Simulation summary

Compound	System	Method	Remark	²⁵Mg quadrupolar coupling constant CQ [MHz]	Atomic spin population (Voronoi partitioning) [electrons]
MgO (magnesium monoxide)	hydrogen–hydrogen complex (H_{i}–H_{i}), charge -1, spin 1/2, about D2h symmetry, nucleus: Mg with 6 O at 2.05 to 2.12 Å, 3.88 Å from the atom with the most spin, mean of 4 alike	DD-PBE0 on HSE06 geometries	this charge is never the stable one	-1.89	0.001